{"formula": "unpassivated InP(110) surface", "case": "etch step (*F)(*P)(*PF)2InF2 → the surface without it + InF3(g) (InF3 leaving; once the site has reacted with 3 F2), 1.47 nm² supercell", "xc": "r2SCAN+rVV10", "remark": "not checked against measurements; other bonds change too", "reaction energy to the separated products [eV]": 2.70, "E_des of the gaseous product [eV]": 2.19}
{"formula": "a single Ta adatom on Pt(111) under 3% of biaxial tension", "xc": "r2SCAN+rVV10", "remark": "not checked against measurements; the slab's magnetism may be an artefact", "adatom migration barrier for hopping in the most favourable direction [eV]": 0.439}
{"formula": "Pca2₁ HfO2 with Sc on 3.12% and V on 3.12% of the cation sites", "case": "fully relaxed Hf30ScVO64 supercell, one special quasi-random structure", "xc": "HSE", "remark": "not checked against measurements", "mean optical dielectric constant": 4.48}
{"formula": "amorphous mixed oxide of indium, gallium and zinc in the atomic proportions 2:1:2", "case": "In atom (neighbours O at 2.04, 2.09, 2.09 and 2.10 Å; nearest metal Zn at 3.18 Å), pristine, quenched model 5", "xc": "LAK ΔSCF on r2SCAN geometries", "remark": "not checked against measurements; a learned potential made the glass", "In 3d core-level shift (CLS) from the mean In binding energy in the pristine film [eV]": 0.46}
{"formula": "reaction Al(C2H5)2(Cp)* → Al(C2H5)2* + (Cp)* on Al-terminated Ni2Al3(10-11)", "xc": "harmonic transition-state theory on rev-vdW-DF2", "remark": "this method missed its lab check on barriers; the barrier may be too low, as DFT didn't follow the whole path", "common logarithm of the rate constant of the back reaction in s⁻¹ per site, at 300 °C and unit coverages": 5.5, "log10 of the probability of reaction per surface impingement from the gas at 300 °C": 0.0}
{"formula": "Mg/Ge co-substituted wurtzite GaN with cation-site fractions of 12.5% Mg and 12.5% Ge", "case": "stress-free, single Ga36Mg6Ge6N48 special quasirandom structure, collective polarization reversal through the hexagonal-BN-like intermediate", "xc": "DFT-LDA", "remark": "not checked against measurements", "polarisation switching barrier [meV per formula unit]": 403.8, "energy of the switched state relative to the initial state, with the dopant sites unchanged [meV per formula unit]": -0.2, "half of the polarisation reversal 2P_s along the c-axis [μC/cm2]": 134.8}
{"formula": "equilibrium between [Sc(SO4)(H2O)5]⁺ + H2O and [Sc(SO4)(OH)(H2O)5] + H⁺ in water", "case": "ligand, in any protonation state: sulfate", "xc": "PBE0-D3(BJ)/SMD//B3LYP-D4 with no outer waters and a literature proton hydration energy", "remark": "the same calculation in ωB97M-V/SMD missed its lab check; the method's mean absolute error on like measurements is 4.1 log units", "acid ionization constant (pK_a) at 25 °C": 7.6}
{"formula": "cubic gallium arsenide", "case": "point defect Cr_i, defect charge +1, spin moment 5 μB, concentration 1·10²⁰ cm⁻³, neglecting scattering by free electrons and holes", "xc": "r2SCAN + T-matrix and Boltzmann transport", "remark": "this method missed its lab check on dopants that give free carriers; the defect's scattering is probably a little low; leaves out scattering by the defect's spin or reorientation", "κL at 200 K [W/m-K]": 34.8, "κL at 400 K [W/m-K]": 19.7, "κL at 600 K [W/m-K]": 13.8}
{"formula": "dissociation of adsorbed TaF5 into TaF4* and F* on Al-terminated Al3Ta(110) bearing 2.9 C2H5 per nm²", "case": "supercell area of 1.4 nm²", "xc": "rev-vdW-DF2", "remark": "this method missed its lab check on clean surfaces' barriers", "ETS − EIS, with the adsorbed reactant as initial state [eV]": 0.07, "reverse reaction barrier with respect to separately adsorbed products [eV]": 0.18, "transition-state level on the energy profile, with the gas-phase reactant as zero [eV]": -2.04, "ΔΔE_TS (covered − clean, each vs. gas phase) [eV]": 0.06}
{"formula": "amorphous mixed oxide of indium, gallium and zinc in the atomic proportions 10:1:1", "case": "O atom (bonded to 4 In; 2.68 Å from the defect) at an O vacancy with one H 3.1 Å away (charge -1; as H on metal; the missing O was bonded to 4 In; the metals nearest to the vacant site are In at 1.7 Å, In at 1.9 Å, In at 2.2 Å, In at 3.1 Å and In at 3.7 Å)", "xc": "HSE06 on r2SCAN geometries", "remark": "such values missed their lab check; a learned potential made the glass; it may ionize in a larger cell; metals trap two of the electrons, and in HSE06 such forms are almost never as stable as charge +1", "NQCC C_Q for ¹⁷O [MHz]": 1.54}
{"formula": "a-InGaO (In:Ga = 1:2)", "case": "O atom (bonded to 3 Ga; 2.91 Å from the defect) at an O vacancy (charge +2; the missing O was bonded to 3 Ga; nearest metals Ga at 1.9 Å, Ga at 2.2 Å, Ga at 2.6 Å, In at 2.8 Å and Ga at 3.1 Å)", "xc": "HSE06 on r2SCAN geometries", "remark": "such values missed their lab check; a learned potential made the glass; includes a lasting rearrangement of the glass", "NQCC C_Q for ¹⁷O [MHz]": 5.19}
{"formula": "nickel germanide", "sg": "Pnma", "case": "structure type MnP, b < a < c, shear plane (010), shear direction [100], all other σij = 0", "xc": "RPBE", "remark": "not checked against measurements", "shear strain (engineering) at peak stress [%]": 17.5}
{"formula": "α-cristobalite SiO2(101) with a single-silanol density of 4.9 nm⁻²", "case": "band of the umbrella of CH3 bonded to N (mixed with the antisymmetric deformation of CH3 bonded to N; 6 modes per cell) at the reacting site after the step B-O-H* + Hf(NMe2)4 → B-O-Hf(NMe2)3* + HNMe2 (earlier: BCl3 binds at O-H and loses Cl as HCl, then H2O replaces the grafted group's Cl with OH, releasing HCl (twice)), 1.6 nm² surface cell", "xc": "rev-vdW-DF2", "remark": "such values missed their lab check in r2SCAN+rVV10; the product may have lower forms", "intensity-weighted centroid of the harmonic frequencies [cm-1]": 1400}
{"formula": "Hf–O bond cleavage in HfF3-OHf(OH)3 (a cluster model of HfO2) by HF in aqueous solution", "case": "explicit solvation by 3 extra H2O, etchant conc. 1 M, alternate mechanism to the lowest found, via initial addition of the new ligand to the metal", "xc": "ωB97M-V/SMD//B3LYP-D4", "remark": "this method missed its lab check; the metal has fewer neighbors than in many solids, so may react far more easily than its film; the metal may hold too few waters; ωB97M-V's barriers on metals are below measured ones; forms with a further bridge, which can be much lower, were left out", "Gibbs free energy barrier at 25 °C (largest rise from the reactants or any preceding minimum) [kJ mol⁻¹]": 65.6}
{"formula": "the gas-phase oxygen transfer IrCl(CO)2 + N2O → IrOCl(CO)2 + N2", "xc": "transition-state theory with Eckart tunneling on ωB97M-V//ωB97X-D3(BJ)", "remark": "this method missed its lab check on rates; part of the path wasn't followed, so the barrier may be higher; needs a change of spin, so may be far slower; strong spin-orbit coupling is left out; a far lower saddle may exist", "log₁₀ k∞ at 100 °C (singlet PES, k∞ in cm³ molec⁻¹ s⁻¹)": -25.3, "log₁₀ k∞ at 200 °C (singlet PES, k∞ in cm³ molec⁻¹ s⁻¹)": -22.7, "log₁₀ k∞ at 300 °C (singlet PES, k∞ in cm³ molec⁻¹ s⁻¹)": -20.9, "log₁₀ k∞ at 400 °C (singlet PES, k∞ in cm³ molec⁻¹ s⁻¹)": -19.7}
{"formula": "silicon carbide", "sg": "P6_3mc", "case": "Cu replacing Si at the C-core Frank partial of vacancy type, polytype 4H, Burgers vector b = 1/4[0001], line sense ⟨11-20⟩, fault lying in (0001), best core structure located, defects 12.3 Å apart along the core", "xc": "r²SCAN", "distance between Cu and its closest neighboring atom at the core, charge -1 [Å]": 2.02, "Loewdin partial charge of the copper atom at the dislocation core, for overall defect charge -1 [e]": 1.01, "lowest-energy site to core center distance (q = -1) [Å]": 0.8, "excess Voronoi volume of its most stable site in the clean dislocation core, for charge state -1 [%]": -1.9}
{"formula": "HfZrO4", "sg": "Cmmm", "case": "Pd on Hf's site", "xc": "r2SCAN with HSE06 band edges", "remark": "a charge may not be stable", "ZPL position for electron capture by a center of charge -1 [eV]": 2.73, "reorganisation energy λ for electron capture by a centre of charge -1 [eV]": 1.26, "average vibrational quantum for electron capture by a centre of charge -1 [meV]": 71, "lower limit of the Huang-Rhys parameter for electron capture at q = -1": 17.6, "classical electron capture barrier for charge state -1 [eV]": 0.43, "spectral width of the emission at T = 300 K (e⁻ capture, initial q = -1) [eV]": 0.75}
{"formula": "bilayer GaSe-structure In2SSe in AbbA CbbC stacking with S faces meeting at the interface (Se-In-In-S below, S-In-In-Se above)", "case": "anion positions in capital letters, lowest atomic plane first", "xc": "DFT-LDA", "remark": "not checked against measurements", "total energy relative to AbbA BaaB stacking [meV per unit cell]": -4.00, "vertical distance between the nearest atomic planes of adjacent layers [Å]": 2.678, "ω_shear (rigid layers) [cm-1]": 18.2, "rigid-layer compressional mode frequency [cm-1]": 24.5}
{"formula": "wurtzite aluminum nitride", "sg": "P6_3mc", "case": "B_Al–H_i center, spin state with total moment 1 μB for defect charge 0 and 0 μB for defect charge -1, metastable form of the defect at charge 0", "xc": "HSE", "remark": "one charge is never the lowest (negative U)", "mass-weighted structural difference ΔQ = (Σ mi ΔR_i²)^½ between charge states 0 and -1 [amu^½ Å]": 1.21, "maximum displacement of any atom between the q = 0 and q = -1 geometries [Å]": 0.13}
{"formula": "ferroelectric LiNbO3", "sg": "R3c", "case": "interstitial Ag", "xc": "r²SCAN", "remark": "this charge state isn't settled", "nearest-neighbour Ag–O distance, charge state 0 [Å]": 2.17}
{"formula": "a single Co adatom at a B step (with a triangular microfacet) of Zr(0001)", "xc": "GGA-PBEsol", "remark": "the same calculation in r2SCAN+rVV10 missed its lab check on barriers; functionals disagree on its spin", "step-edge diffusion barrier (hopping along the step's foot) [eV]": 0.029, "downhill hopping barrier across the step, from the upper edge [eV]": 1.303, "additional step-edge barrier for hopping down, taken as descent saddle energy minus terrace saddle energy [eV]": 0.911}
{"formula": "isolated Ag adatom on strained Ni(111) (in-plane εxx = εyy = −1.5%)", "xc": "RPBE", "remark": "the same calculation in r2SCAN+rVV10 missed its lab check on metal adatoms", "adatom adsorption energy, E_ads = E(slab+atom) − E(slab) − E(atom) [eV]": -1.967}
{"formula": "substitutionally Mo-doped MgZnO2 (Pmc21), Mo_Mg on 3.12% of the Mg sites, 6.6×10²⁰ cm⁻³", "case": "ordered alloy, periodic array of neutral dopants, at the undoped r2SCAN lattice, site symmetry 1, no spin-orbit coupling", "xc": "TASK on r2SCAN geometries", "remark": "not checked against measurements; another form is close in energy, and other methods may prefer it; dopant states pin the Fermi level, so the carrier count is an estimate", "calculated mean energy of the 2nd-lowest majority-channel Mo d in-gap level relative to the valence band top [eV]": 2.49, "calculated bottom of the second-lowest majority-spin Mo d level in the gap (above the valence band edge) [eV]": 2.49, "calculated top of the second-lowest majority-spin Mo d level in the gap (above the valence band edge) [eV]": 2.49, "filling of the second-lowest majority-spin Mo d level in the gap [%]": 100, "share on Mo of the second-lowest majority-spin Mo d level in the gap [%]": 77}
{"formula": "silicon-I", "case": "Au_Si–Bi_Si center, spin state with total moment 3 μB for defect charge +1 and 2 μB for defect charge 0, metastable form of the defect at charge 0", "xc": "HSE", "remark": "the spin is unsure; from an extrapolated curve; such barriers missed their lab check, and real ones can be far lower", "classical electron capture barrier at charge +1 from the configuration coordinate diagram [eV]": 2.04}
{"formula": "β-Si3N4(0001) with 6.0 F per nm² alongside 6.0 NH per nm²", "case": "one impact of a neutral 25 eV Ar atom, normal incidence, b(H) = 0.15 Å and b(N) = 0.52 Å, with H 0.7 Å above and N 0.2 Å below the top, Ts = 0 K", "xc": "r2SCAN molecular dynamics", "remark": "not checked against measurements; the slab is thin for this impact; one trajectory, not a mean", "number of original slab bonds still broken between the remaining atoms after relaxation": 1, "N_new, new bonds in the slab between remaining atoms after relaxing": 1}
{"formula": "interstitial Ge near the interface of HfO2/SiO2 on Si0.75Ge0.25(001) strained to Si", "case": "7.0 Å into the Si0.75Ge0.25 from interface 4, the lower (001) face of Si0.75Ge0.25 against SiO2, bonded to 2 Ge + 4 Si at charge +2, bonded to 3 Si at charge -2", "xc": "TASK", "remark": "one site in one model; the same calculation in HSE06 missed its lab check", "effective electron correlation energy, U_eff, of the defect in charge state +1 [eV]": -0.50, "effective electron correlation energy, U_eff, of the defect in charge state 0 [eV]": 0.96}
{"formula": "monoclinic P21/c ZrO2 with 6.25% cation-site Ga doping and 1.56% of O sites vacant for charge compensation", "case": "+2% biaxial strain relative to the polar phase's (001) plane, lowest-energy orientation for this phase, one Zr30Ga2O63 SQS cell", "xc": "r2SCAN+rVV10", "remark": "not checked against measurements", "total energy relative to the ferroelectric orthorhombic (Pca2_1) film [meV per formula unit]": -57.6}
{"formula": "protolysis of Ta(N(CH3)2)5 by N2H4 in the gas phase, giving Ta(N(CH3)2)4(NH2NH) and HN(CH3)2", "xc": "PW6B95-D3(BJ)//ωB97X-D3(BJ)", "remark": "the same calculation in ωB97M-V missed its lab check on activation energies", "enthalpic barrier at 298 K from infinitely separated reactants along the singlet reaction path [kJ mol⁻¹]": 22.9}
{"formula": "Pd3Be", "sg": "Cmcm", "case": "(011) top surface, current along [100], single crystal with fully diffuse surfaces", "xc": "r2SCAN + a Boltzmann size-effect model", "remark": "not checked against measurements; its bulk resistivity comes from a calculation that missed its lab check", "line resistivity at 295 K (5 nm CD, aspect ratio 1) [uOhm cm]": 10.6, "line resistivity at 295 K (10 nm CD, aspect ratio 1) [uOhm cm]": 7.52, "line resistivity at 295 K (20 nm CD, aspect ratio 1) [uOhm cm]": 5.78}
{"formula": "α-alumina", "sg": "R-3c", "case": "Ga_Al–Si_Al center, charge +1, atom: Si with 6 O at 1.75 to 1.88 Å, part of the defect", "xc": "r²SCAN", "ground-state Bader charge of Si [e]": 3.23}
{"formula": "amorphous In-Zn oxide (In:Zn = 1:5)", "case": "Zn atom (neighbours O at 1.95, 2.01, 2.04 and 2.05 Å; nearest metal Zn at 2.78 Å; 2.26 Å from the defect) at an O vacancy with one H 2.7 Å away (charge 0; as H on metal; the missing O was bonded to 1 In and 2 Zn; the metals nearest to the vacant site are In at 1.7 Å, Zn at 2.2 Å, Zn at 2.5 Å, Zn at 2.6 Å and Zn at 3.1 Å)", "xc": "HSE06 on r2SCAN geometries", "remark": "not checked against measurements; a learned potential made the glass; the isotropic part lacks core polarization; this form is never the stable one in HSE06", "isotropic part of the ⁶⁷Zn hyperfine interaction [MHz]": -3.5, "principal value of A(⁶⁷Zn) with the smallest magnitude [MHz]": -3.3, "intermediate-magnitude ⁶⁷Zn A-tensor principal component [MHz]": -3.5, "⁶⁷Zn hyperfine tensor eigenvalue of greatest magnitude [MHz]": -3.8}
{"formula": "gaseous SbMe2(NEtMe)", "case": "name: (ethylmethylamido)dimethylantimony", "xc": "binary-encounter-Bethe (BEB) theory on Hartree-Fock orbitals with an ωB97M-V threshold", "remark": "not checked against measurements", "electron energy at which the ionization cross section peaks [eV]": 70}